According to rev-vdW-DF2, triclinic In<sub>2</sub>Bi<sub>2</sub>S<sub>5</sub>O (P1) (remark: doubtful: it includes the strain energy of another functional's geometry) has a mixing energy relative to BiInO<sub>3</sub> and BiInS<sub>3</sub> in the R-3 structure of 31.74 meV per atom.